Computed values

Calculations on TaScBa2O6 [#123] ((110) in-plane biaxial strain of +0.5%) with PET-OMat-S (machine-learned potential) yield an elastic strain energy of 0.623 meV per atom and an average in-plane normal stress (+ tensile, − compressive) of 1.370 GPa.

With PET-OMAD-S (machine-learned potential), we obtain for Sn3Si3C4Ge2 [#8] ((001) in-plane biaxial strain of +1%) an elastic strain energy of 2.332 meV per atom and an average in-plane normal stress (+ tensile, − compressive) of 2.233 GPa.

With PET-MAD-S 1.6 (machine-learned potential), we obtain for Cu5Mo [#167] ((0001) in-plane biaxial strain of -1.5%) an elastic strain energy of 6.431 meV per atom and an average in-plane normal stress (+ tensile, − compressive) of -5.747 GPa.

With PET-OMAD-S (machine-learned potential), we obtain for VIn2PO8 [#38] ((001) in-plane biaxial strain of +2.4%) an elastic strain energy of 8.768 meV per atom and an average in-plane normal stress (+ tensile, − compressive) of 4.338 GPa.

Calculations on CrTaO4 [I41md] (+1.6% biaxial strain in the (110) plane) with CHGNet 0.3.0 (machine-learned potential) yield an elastic strain energy of 3.511 meV per atom and an average in-plane normal stress (+ tensile, − compressive) of 3.191 GPa.

With DFT-PBE, we obtain for Pb2HfNbO6 [P4/mmm] (+0.5% uniaxial strain along [001]) (remark: doubtful: it includes the strain energy of another functional's geometry) an elastic strain energy of -1.153 meV per atom.

With DFT-PBE, we obtain for K3CO3F [#167] (+2% biaxial strain parallel to (10-10), zero out-of-plane strain) an elastic strain energy of 2.202 meV per atom and an average in-plane normal stress (+ tensile, − compressive) of 1.087 GPa.

Calculations on Al2Ga2CdMgO8 [#44] (+2% strain applied along the [100] axis) with CHGNet 0.3.0 (machine-learned potential) yield an elastic strain energy of 1.957 meV per atom and an applied uniaxial stress (σ > 0 for tension) of 2.773 GPa.

With PBE+D3(BJ), we obtain for ordered WS0.75Se1.25 [#156] ((0001) in-plane biaxial strain of -1.5%) an elastic strain energy of 7.410 meV per atom and an average in-plane normal stress (+ tensile, − compressive) of -4.128 GPa.

With MACE-MPA-0 (machine-learned potential), we obtain for GeTa2C2Sn [P3m1] (+1% biaxial strain in the (0001) plane, other dimensions held) an elastic strain energy of 2.504 meV per atom and an average in-plane normal stress (+ tensile, − compressive) of 2.309 GPa.

With DFT-PBEsol, we obtain for Ag3Cu3Sn2 [Pmm2] (-3% biaxial strain in the (001) plane, other dimensions held) an elastic strain energy of 25.15 meV per atom and an average in-plane normal stress (+ tensile, − compressive) of -9.019 GPa.

Calculations on TiHfSr2O6 [#123] (-1.2% strain applied along the [001] axis) with MACE-MPA-0+D3(BJ) (machine-learned potential) yield an elastic strain energy of 1.856 meV per atom and an applied uniaxial stress (σ > 0 for tension) of -3.887 GPa.

Calculations on beta-quartz SiO2 ((10-10) in-plane biaxial strain of +1.5%) with DFT-PBE (remark: doubtful) yield an elastic strain energy of 3.876 meV per atom.

Calculations on GeSiN2O [#8] (under uniaxial strain of +3% in the [010] direction, other dimensions fixed) with MACE-MPA-0 (machine-learned potential) yield an elastic strain energy of 9.189 meV per atom and an applied uniaxial stress (σ > 0 for tension) of 7.502 GPa.

With GFN1-xTB (tight binding), we obtain for ordered AlP0.5As0.5 [#160] (+1.2% shear, axes [0001] and [1-100]) an elastic strain energy of 0.275 meV per atom and a shear component of the stress tensor of 0.340 GPa.

With SevenNet-0 (machine-learned potential), we obtain for δ1-MoN ((10-10) in-plane biaxial strain of -1%) an elastic strain energy of 3.106 meV per atom and an average in-plane normal stress (+ tensile, − compressive) of -4.875 GPa.